DFT results

compound & case & method & remark & result \\
\hline
the aqueous cleavage of the Ge-Si bond of GeH2(OH)-SiH3 (a cluster model of SiGe) by OH⁻ & 3 further explicit waters, etchant at 1 mol/L, associative path & DLPNO-CCSD(T)/CBS//B3LYP-D4 plus ωB97M-V/SMD solvation & this method missed its lab check; ωB97M-V's barriers for Ge and SiGe are far above those from measured etch rates & ΔG‡ at 25 °C (maximum rise in G from the reactants or any prior minimum) 96.3 kJ mol⁻¹; log₁₀(k$_{TST}$/s⁻¹) per bond (25 °C, [etchant] = 1 M) -4.1 \\
oxidation of the Si–Si bond in the silicon cluster model SiH$_2$(OH)–SiH$_2$SiH$_3$ by aqueous peracetic acid & stepwise oxidative pathway, 1 M etchant, 3 added explicit waters & PBE0-D3(BJ)/SMD//B3LYP-D4 & this method missed its lab check & ΔG‡ at 25 °C (maximum rise in G from the reactants or any prior minimum) 75.4 kJ mol⁻¹; log₁₀(k$_{TST}$/s⁻¹) per bond (25 °C, [etchant] = 1 M) -0.4 \\
reaction of F⁻ with the GeH(GeH$_3$)$_2$–H cluster model of Ge that breaks the Ge–H bond in water & reactants plus 4 explicit H2O, etchant conc. 1 M, direct non-adduct route & ωB97M-V/SMD//B3LYP-D4 & this method missed its lab check; ωB97M-V's barriers for Ge and SiGe are far above those from measured etch rates & ΔG‡ at 25 °C (maximum rise in G from the reactants or any prior minimum) 170.9 kJ mol⁻¹; log₁₀(k$_{TST}$/s⁻¹) per bond (25 °C, [etchant] = 1 M) -17.2; base-10 logarithm of the second-order rate constant per bond in L/(mol·s) from the Eyring equation at 25 °C and infinite dilution -17.2 \\
Ge–Si bond scission in GeH$_2$(SiH$_3$)-SiH$_3$, a molecular model of SiGe, via acidic hydrolysis with H$_3$O⁺ in water & reactants plus 3 explicit H2O, etchant conc. 1 M, direct non-adduct route & r²SCAN-D4/SMD//B3LYP-D4 & this method missed its lab check; ωB97M-V's barriers for Ge and SiGe are far above those from measured etch rates & ΔG‡ at 25 °C (maximum rise in G from the reactants or any prior minimum) 190.6 kJ mol⁻¹; log₁₀(k$_{TST}$/s⁻¹) per bond (25 °C, [etchant] = 1 M) -20.6 \\
In-P bond breaking by HCl(aq) in InP modeled as an In(OH)$_2$(H$_2$O)-PH$_2$ cluster & 1 M pre-complexed etchant, +3 explicit H2O, new metal-ligand bond forms first & PBE0-D3(BJ)/SMD//B3LYP-D4 & this method missed its lab check; the metal has fewer neighbors than in many solids, so may react far more easily than its film; the metal may hold too few waters; ωB97M-V's barriers on metals are below measured ones & ΔG‡ at 25 °C (maximum rise in G from the reactants or any prior minimum) 82.8 kJ mol⁻¹; log10 of the pseudo-first-order Eyring rate constant per bond in s⁻¹ at 25 °C and 1 mol/L preassociated etchant -1.7 \\
the aqueous cleavage of the Si-H bond of Si(OH)F2-H by HF & 3 further explicit waters, etchant at 1 mol/L, an alternative to the lowest path found, associative path & LC-ωPBE-D3(BJ)/SMD//B3LYP-D4 & this method missed its lab check & ΔG‡ at 25 °C (maximum rise in G from the reactants or any prior minimum) 72.2 kJ mol⁻¹ \\
Ge–Sn bond oxidation by peracetic acid in water (Ge(OH)$_3$–SnH$_3$ cluster model of GeSn) & stepwise oxidative pathway, 1 M etchant, 3 added explicit waters & PBE0-D3(BJ)/SMD//B3LYP-D4 & this method missed its lab check; B3LYP-D4 and ωB97M-V disagree, so the saddle may be misplaced & ΔG‡ at 25 °C (maximum rise in G from the reactants or any prior minimum) 97.6 kJ mol⁻¹; log₁₀(k$_{TST}$/s⁻¹) per bond (25 °C, [etchant] = 1 M) -4.3 \\
the aqueous cleavage of the Ge-H bond of GeH3-H by F⁻ & 3 further explicit waters, etchant at 1 mol/L, direct path with no adduct & r²SCAN-D4/SMD//B3LYP-D4 & this method missed its lab check; ωB97M-V's barriers for Ge and SiGe are far above those from measured etch rates & ΔG‡ at 25 °C (maximum rise in G from the reactants or any prior minimum) 151.9 kJ mol⁻¹; log₁₀(k$_{TST}$/s⁻¹) per bond (25 °C, [etchant] = 1 M) -13.8 \\
the aqueous cleavage of the Ge-N bond of Ge(OH)3-NHGe(OH)3 (a cluster model of the oxidised surface of a nitride of Ge) by HF & 3 further explicit waters, etchant at 1 mol/L, associative path & ωB97M-V/SMD//B3LYP-D4 & this method missed its lab check & ΔG‡ at 25 °C (maximum rise in G from the reactants or any prior minimum) 25.3 kJ mol⁻¹; log₁₀(k$_{TST}$/s⁻¹) per bond (25 °C, [etchant] = 1 M) 8.4; base-10 logarithm of the second-order rate constant per bond in L/(mol·s) from the Eyring equation at 25 °C and infinite dilution 8.4 \\
Si–C bond scission in Si(NH$_2$)$_3$-CH$_2$SiH$_3$, a molecular model of SiCN, via acidic hydrolysis with H$_3$O⁺ in water & associative pathway, 3 additional explicit waters, etchant concentration 1 mol/L & ωB97M-V/C-PCM//B3LYP-D4 & this method missed its lab check; probably overstates the barrier, as another protonated group would leave first & ΔG‡ at 25 °C (maximum rise in G from the reactants or any prior minimum) 149.1 kJ mol⁻¹; log₁₀(k$_{TST}$/s⁻¹) per bond (25 °C, [etchant] = 1 M) -13.3 \\
aqueous-phase oxidation of the Ge-H bond in the GeH(GeH$_3$)$_2$-H cluster model of Ge by the HO$_2$⁻ anion & one-step oxidation, [etchant] = 1 M, 3 extra explicit H2O & LC-ωPBE-D3(BJ)/SMD//B3LYP-D4 & this method missed its lab check; B3LYP-D4 and ωB97M-V disagree, so the saddle may be misplaced; ωB97M-V's barriers for Ge and SiGe are far above those from measured etch rates & ΔG‡ at 25 °C (maximum rise in G from the reactants or any prior minimum) 157.7 kJ mol⁻¹; log₁₀(k$_{TST}$/s⁻¹) per bond (25 °C, [etchant] = 1 M) -14.8 \\
attack of HF(aq) that breaks the Si–N bond of Si(NHSiH$_3$)$_2$(OH)-NHSiH$_3$ (a cluster representing silicon nitride) & explicit solvation by 3 further H2O, 1 mol dm⁻³ etchant, associative mechanism as an alternative to the lowest route found & ωB97M-V/C-PCM//B3LYP-D4 & this method missed its lab check; ωB97M-V's Si-N barriers are far below those from measured etch rates & ΔG‡ at 25 °C (maximum rise in G from the reactants or any prior minimum) 58.9 kJ mol⁻¹ \\
the aqueous oxidation of the Si-H bond of Si(GeH3)(SiH3)(OH)-H (a cluster model of SiGe) by H2O2 & 3 further explicit waters, etchant at 1 mol/L, multistep oxidation & PBE0-D3(BJ)/SMD//B3LYP-D4 & this method missed its lab check & ΔG‡ at 25 °C (maximum rise in G from the reactants or any prior minimum) 107.0 kJ mol⁻¹; log₁₀(k$_{TST}$/s⁻¹) per bond (25 °C, [etchant] = 1 M) -5.9 \\
aqueous reaction of water with the SiGe model cluster SiH(GeH$_3$)(OH)-GeH$_3$ that breaks the Si–Ge bond & +3 explicit H2O, pure H2O, direct, no adduct & LC-ωPBE-D3(BJ)/SMD//B3LYP-D4 & this method missed its lab check; ωB97M-V's barriers for Ge and SiGe are far above those from measured etch rates & ΔG‡ at 25 °C (maximum rise in G from the reactants or any prior minimum) 98.1 kJ mol⁻¹; log10 k (Eyring, per bond, k in s⁻¹, 25 °C, pure water) -4.4 \\
Ge-Ge bond-breaking attack of OH⁻(aq) on the GeH(GeH$_3$)(OH)-GeH$_3$ cluster model of germanium & associative pathway, 3 additional explicit waters, etchant concentration 1 mol/L & r²SCAN-D4/SMD//B3LYP-D4 & this method missed its lab check; ωB97M-V's barriers for Ge and SiGe are far above those from measured etch rates & ΔG‡ at 25 °C (maximum rise in G from the reactants or any prior minimum) 67.8 kJ mol⁻¹; log₁₀(k$_{TST}$/s⁻¹) per bond (25 °C, [etchant] = 1 M) 0.9 \\
aqueous-phase reaction of OH⁻ with SiH$_2$(OH)-SiF$_3$ (Si cluster model) that breaks the Si-Si bond & 1 M etchant, 3 more waters treated explicitly, direct channel with no intermediate adduct, distinct from the lowest-lying path found & PBE0-D3(BJ)/SMD//B3LYP-D4 & this method missed its lab check & ΔG‡ at 25 °C (maximum rise in G from the reactants or any prior minimum) 52.0 kJ mol⁻¹ \\
aqueous cleavage of the Si-O bond of SiF3-OSO2OH (a cluster model of SiO2 in sulfuric acid) by F⁻ & associative pathway, 3 additional explicit waters, etchant concentration 1 mol/L & ωB97M-V/C-PCM//B3LYP-D4 & this method missed its lab check & ΔG‡ at 25 °C (maximum rise in G from the reactants or any prior minimum) 17.9 kJ mol⁻¹; log₁₀(k$_{TST}$/s⁻¹) per bond (25 °C, [etchant] = 1 M) 9.6 \\
the aqueous cleavage of the Si-F bond of Si(OSiH3)2(OH)-F (a cluster model of fluorinated SiO2) by water & 3 further explicit waters, in pure water, associative path & r²SCAN-D4/SMD//B3LYP-D4 & this method missed its lab check & ΔG‡ at 25 °C (maximum rise in G from the reactants or any prior minimum) 54.8 kJ mol⁻¹; log10 k (Eyring, per bond, k in s⁻¹, 25 °C, pure water) 3.2 \\
the aqueous cleavage of the Si-O bond of Si(CH3)3-OSiH3 (a cluster model of a low-k organosilicate) by HF with HCl & 3 further explicit waters, etchant at 1 mol/L, its parts already together, direct path with no adduct & LC-ωPBE-D3(BJ)/SMD//B3LYP-D4 & this method missed its lab check & ΔG‡ at 25 °C (maximum rise in G from the reactants or any prior minimum) 84.3 kJ mol⁻¹; log10 of the pseudo-first-order Eyring rate constant per bond in s⁻¹ at 25 °C and 1 mol/L preassociated etchant -2.0 \\
oxidation of the Si-Si bond in the silicon cluster model Si(SiH$_3$)$_2$(OH)-SiH$_3$ by H$_2$O$_2$ in aqueous solution & +6 explicit H₂O, c(etchant) = 1 mol/L, stepwise oxidation, alternative to the most favorable path found & PBE0-D3(BJ)/SMD//B3LYP-D4 & this method missed its lab check & ΔG‡ at 25 °C (maximum rise in G from the reactants or any prior minimum) 85.1 kJ mol⁻¹ \\
the aqueous cleavage of the In-N bond of InCl2(H2O)-NH2 (a cluster model of InN) by H3PO4 & 3 further explicit waters, etchant at 1 mol/L, a path on which the metal first binds the new group & PBE0-D3(BJ)/SMD//B3LYP-D4 & this method missed its lab check; the metal has fewer neighbors than in many solids, so may react far more easily than its film; the metal may hold too few waters; ωB97M-V's barriers on metals are below measured ones & ΔG‡ at 25 °C (maximum rise in G from the reactants or any prior minimum) 62.9 kJ mol⁻¹; log₁₀(k$_{TST}$/s⁻¹) per bond (25 °C, [etchant] = 1 M) 1.8 \\
aqueous wet-etch step in which two HF together break the Si-O bond of the SiO$_2$ model Si(OSiH$_3$)F$_2$-OSiH$_3$ & extra explicit H2O: 3, etchant: 1 mol/L, preassociated, mechanism: associative, path: alternative to lowest found & ωB97M-V/SMD//B3LYP-D4 & this method missed its lab check & ΔG‡ at 25 °C (maximum rise in G from the reactants or any prior minimum) 48.7 kJ mol⁻¹ \\
aqueous cleavage of the Si-O bond of Si(CH3)3-OSiH3 (a cluster model of a low-k organosilicate) by acetic acid & associative pathway, 3 additional explicit waters, etchant concentration 1 mol/L & ωB97M-V/SMD//B3LYP-D4 & this method missed its lab check & ΔG‡ at 25 °C (maximum rise in G from the reactants or any prior minimum) 115.3 kJ mol⁻¹; log₁₀(k$_{TST}$/s⁻¹) per bond (25 °C, [etchant] = 1 M) -7.4; base-10 logarithm of the second-order rate constant per bond in L/(mol·s) from the Eyring equation at 25 °C and infinite dilution -7.4 \\
aqueous Ge-Si scission with OH⁻ as the etching species (Ge(GeH$_3$)$_2$(OH)-SiH$_3$ cluster for SiGe) & associative pathway, 3 additional explicit waters, etchant concentration 1 mol/L & PBE0-D3(BJ)/SMD//B3LYP-D4 & this method missed its lab check; ωB97M-V's barriers for Ge and SiGe are far above those from measured etch rates & ΔG‡ at 25 °C (maximum rise in G from the reactants or any prior minimum) 86.8 kJ mol⁻¹; log₁₀(k$_{TST}$/s⁻¹) per bond (25 °C, [etchant] = 1 M) -2.4 \\
the aqueous oxidation of the Si-H bond of Si(SiH3)2(OH)-H (a cluster model of silicon) by HO2⁻ & 3 further explicit waters, etchant at 1 mol/L, multistep oxidation & PBE0-D3(BJ)/SMD//B3LYP-D4 & this method missed its lab check & ΔG‡ at 25 °C (maximum rise in G from the reactants or any prior minimum) 53.1 kJ mol⁻¹; log₁₀(k$_{TST}$/s⁻¹) per bond (25 °C, [etchant] = 1 M) 3.5 \\
aqueous cleavage of the Ge-Ge bond of Ge(GeH3)(OH)2-GeH3 (a cluster model of germanium) by acid hydrolysis with H3O⁺ & reactants plus 3 explicit H2O, etchant conc. 1 M, direct non-adduct route & LC-ωPBE-D3(BJ)/SMD//B3LYP-D4 & this method missed its lab check; probably too high, as the hydronium must stay beside the bond; ωB97M-V's barriers for Ge and SiGe are far above those from measured etch rates & ΔG‡ at 25 °C (maximum rise in G from the reactants or any prior minimum) 193.1 kJ mol⁻¹; log₁₀(k$_{TST}$/s⁻¹) per bond (25 °C, [etchant] = 1 M) -21.0 \\
aqueous cleavage of the Si-O bond of Si(OH)2-O in the ring Si(OH)2O(SiH2O) (a cluster model of strained SiO2) by F⁻ & associative pathway, 3 additional explicit waters, etchant concentration 1 mol/L & PBE0-D3(BJ)/SMD//B3LYP-D4 & this method missed its lab check & ΔG‡ at 25 °C (maximum rise in G from the reactants or any prior minimum) 25.9 kJ mol⁻¹; log₁₀(k$_{TST}$/s⁻¹) per bond (25 °C, [etchant] = 1 M) 8.3 \\
the aqueous oxidation of the Si-Si bond of Si(SiH3)(OH)2-SiH3 (a cluster model of silicon) by H2O2 with F⁻ & 3 further explicit waters, etchant at 1 mol/L, its parts already together, multistep oxidation & ωB97M-V/SMD//B3LYP-D4 & this method missed its lab check & ΔG‡ at 25 °C (maximum rise in G from the reactants or any prior minimum) 58.6 kJ mol⁻¹; log10 of the pseudo-first-order Eyring rate constant per bond in s⁻¹ at 25 °C and 1 mol/L preassociated etchant 2.5 \\
Si-O bond breaking by NH$_3$(aq) in SiO$_2$ modeled as a Si(OSiH$_3$)(OH)$_2$-OSiH$_3$ cluster & associative pathway, 3 additional explicit waters, etchant concentration 1 mol/L & ωB97M-V/SMD//B3LYP-D4 & this method missed its lab check & ΔG‡ at 25 °C (maximum rise in G from the reactants or any prior minimum) 121.9 kJ mol⁻¹; log₁₀(k$_{TST}$/s⁻¹) per bond (25 °C, [etchant] = 1 M) -8.6; base-10 logarithm of the second-order rate constant per bond in L/(mol·s) from the Eyring equation at 25 °C and infinite dilution -8.6 \\
aqueous PO(OH)$_2$-OSi(OH)$_3$ + HF$_2$⁻ reaction (P–O cleavage, cluster model of phosphosilicate glass) & associative pathway, 3 additional explicit waters, etchant concentration 1 mol/L & LC-ωPBE-D3(BJ)/SMD//B3LYP-D4 & this method missed its lab check & ΔG‡ at 25 °C (maximum rise in G from the reactants or any prior minimum) 110.0 kJ mol⁻¹; log₁₀(k$_{TST}$/s⁻¹) per bond (25 °C, [etchant] = 1 M) -6.5 \\
the aqueous oxidation of the Si-Si bond of SiF2-Si on an edge of a ten-atom cage cut from silicon and capped with H, as on a (100) face (a cluster model of silicon) by HO2⁻ & 3 further explicit waters, etchant at 1 mol/L, multistep oxidation & PBE0-D3(BJ)/SMD//B3LYP-D4 & this method missed its lab check; rough, as its top isn't a saddle & ΔG‡ at 25 °C (maximum rise in G from the reactants or any prior minimum) 36.3 kJ mol⁻¹; log₁₀(k$_{TST}$/s⁻¹) per bond (25 °C, [etchant] = 1 M) 6.4 \\
aqueous cleavage of the Si-O bond of Si(CH3)3-OSi(OH)3 (a cluster model of a silylated oxide or low-k film) by water (helped by NH3) & explicit solvation by 3 further H2O, 1 mol dm⁻³ etchant, associative mechanism as an alternative to the lowest route found & ωB97M-V/SMD//B3LYP-D4 & this method missed its lab check & ΔG‡ at 25 °C (maximum rise in G from the reactants or any prior minimum) 97.5 kJ mol⁻¹ \\